t-HfO2:Fe (P42/nmc) with 12.5% Fe on the cation sublattice and 3.12% charge-compensating V_O on the O sublattice, 0 GPa, Hf28Fe4O62 quasirandom supercell, single configuration by LDA (remark: not checked against measurements; the tetragonal cell is distorted, and is tetragonal only on average) -> minimum pseudocubic lattice parameter 4.994 Å, intermediate-length cell edge in the pseudocubic setting 5.029 Å, maximum pseudocubic lattice parameter 5.063 Å
clean GaN(11-20), reaction Si (adatom) + Ga (top layer) → Si (top layer) + Ga (adatom) (incorporation of an adatom), 1.14 nm² cell by r2SCAN+rVV10 -> average distance from the Si adatom to its bonded host neighbors 2.33 Å, mean Si-host bond distance (Si in the surface layer) 1.68 Å